Formula, Space group, System, Functional, Theoretical band gap [eV]
Cs2BeO2, I4/mmm, -, HSE06 hybrid DFT, 4.21
Cd2HfO4, C2/m, +1.5% equibiaxial strain in (001), HSE06 hybrid DFT, 3.14
SnCGeSi5, Pmm2, shear strain of +6.75% between the [001] and [010] directions, HSE06 hybrid DFT, 0.00
Zn3Al, C2/m, -, HISS, 0.00